First-principles data

We ran DFT-r2SCAN on Cu_Ga with added H near the a-HfO2/a-InGaZnO4 interface (d_int = 3.1 Å (in a-InGaZnO4, from interface #1)) (remark: one site in one model; this method missed its lab check) and found that its O-H bond length (charge state 0) is 0.985 Å, its harmonic O-H stretch wavenumber (charge state 0) is 3335 cm-1, its anharmonic O-H stretch wavenumber (charge state 0) is 3037 cm-1, its harmonic O-D stretch wavenumber (charge state 0) is 2428 cm-1 and its anharmonic O-D stretch wavenumber (charge state 0) is 2271 cm-1. When Al on Ga's site with added H near the interface of amorphous Al2O3 on β-Ga2O3(-201) (7.0 Å into β-Ga2O3 from interface 1) is calculated with DFT-r2SCAN (remark: one site in one model; its depth differs with its charge; this method missed its lab check), the O-H bond length (charge state +1) is 1.044 Å, the harmonic O-H stretch wavenumber (charge state +1) is 2278 cm-1, the anharmonic O-H stretch wavenumber (charge state +1) is 1611 cm-1, the harmonic O-D stretch wavenumber (charge state +1) is 1658 cm-1 and the anharmonic O-D stretch wavenumber (charge state +1) is 1276 cm-1. We ran DFT-r2SCAN on a Si dangling bond (backed by three Si, a centre of the Pb family) with added OH near the interface of SiO2 on Si0.75Ge0.25(110) strained to Si (0.8 Å into the Si0.75Ge0.25 from interface 2) (remark: one site in one model; this method missed its lab check) and found that its O-H bond length (charge state 0) is 0.966 Å, its harmonic O-H stretch wavenumber (charge state 0) is 3672 cm-1, its anharmonic O-H stretch wavenumber (charge state 0) is 3448 cm-1, its harmonic O-D stretch wavenumber (charge state 0) is 2673 cm-1 and its anharmonic O-D stretch wavenumber (charge state 0) is 2555 cm-1.